Within DFT (LDA), the Zr2Si(001) surface (I4/mmm, no. 139) (slab thickness = 7.6 Å) is found to have a N(E) within ~0.2 eV of EF of 1.176 states/eV per atom.
Within SCAN+rVV10, ZrMoN (P4/nmm, no. 129) (remark: doubtful: it includes the strain energy of another functional's geometry) is found to have a heat of formation of -1.4 eV atom⁻¹.
the ZnSe(110) surface (P4_2/mnm, no. 136) (slab thickness = 12.1 Å) was studied in DFT (LDA) (remark: doubtful: it includes the strain energy of another functional's geometry), where its specific surface energy equals 1.5 J m-2. Experimentally, ZnSe (F-43m) has a surface energy of 0.6 J/m² ((110) face, fracture energy, fracture experiments).
Within DFT-r2SCAN, the (111) surface of Rh3Sn (Pm-3m) (6.8 Å film) is found to have a work function φ of 4.6 eV.
Within DFT-PBEsol, ScMoB2 (Amm2) is found to have a V/N of 11 Å³ per atom.
Within PET-OMAD-S (machine-learned potential), K2HfH6 (P-62m, no. 189) is found to have a V/N of 12 Å³ per atom.
Rh4Ni3Ag (P-4m2) was studied in DFT-PBEsol, where its lattice parameter a equals 3.705 Å, its c lattice constant equals 7.445 Å, its theoretical density equals 11.30 g/cm^3, its average nearest-neighbour interatomic distance equals 2.605 Å and its mean nearest-neighbour (NN) distance of rhodium for a coordination number of 12 equals 2.616 Å.
the MnAl2Ge(001) surface (Cmcm, no. 63) (slab thickness = 11.8 Å) was studied in DFT-PBEsol, where its average nearest-neighbour interatomic distance equals 2.461 Å, its slab thickness between the outermost nuclei equals 10.36 Å and its shortest interatomic distance equals 2.382 Å.
the GeSi8C(11-20) surface (R3m, no. 160) (slab thickness = 7.4 Å) was studied in DFT-PBEsol, where its average nearest-neighbour interatomic distance equals 2.204 Å, its slab thickness between the outermost nuclei equals 6.804 Å and its shortest interatomic distance equals 1.816 Å.
Within DFT-r2SCAN, SrCaAu2In2 (C2/m) is found to have a lattice parameter a of 8.387 Å, a unit-cell parameter b of 4.842 Å, a c lattice constant of 7.596 Å, a theoretical density of 8.089 g/cm^3, an average nearest-neighbour interatomic distance of 2.991 Å and a mean nearest-neighbour (NN) distance of strontium for a coordination number of 14 of 3.579 Å.
Within vdW-DF-cx, Hf3CrAl3Ge2 (P31m, no. 157) is found to have a N(E) within ~0.4 eV of EF of 0.521 states/eV per atom.
Fe2Ni3Al3 (Amm2, no. 38) was studied in DFT-PBEsol, where its net magnetic moment μ equals 0.5 Bohr magnetons per atom.
Be8HfZr3 (Fmmm) was studied in DFT-HSE06, where its calculated bandgap energy equals 0.0 eV.
Within vdW-DF-C09, fluorite-type PtSn2 is found to have a N(E) within ~0.4 eV of EF of 0.360 states/eV per atom.
Neutral Au on the Zn site in Ni2AuZn (P4/mmm, no. 123) (supercell of 32 atoms) was studied in PBEsol+DMFT, where its largest persistent d-electron local moment in the paramagnet equals 0.259 μ_B and its largest instantaneous d-shell magnetic moment equals 0.981 μ_B.
Within r2SCAN+rVV10, a Pb dopant on a Sb site in Y8GaSb3Te4 (R-3m, no. 166) (substituted fraction x = 1/6) is found to have a N(E) within ~0.4 eV of EF of 0.270 states/eV per atom.